First-principles data

compound & case & theory & remark & Arrhenius desorption activation energy of the intact molecule at 250 °C [eV] & base-10 logarithm of the rate constant for desorption of the intact molecule in s⁻¹ at 150 °C & base-10 logarithm of the rate constant for desorption of the intact molecule in s⁻¹ at 250 °C \\
\hline
a-HfO$_2$ with an OH site density of 6.7 sites/nm² & bis(tert-butylimido)bis(dimethylamido)molybdenum adsorbed, 2.39 nm² cell & transition-state theory on rev-vdW-DF2//r²SCAN+rVV10 & not checked against measurements; one patch of a glass that a learned potential made & 1.09 & 10.5 & 13.0 \\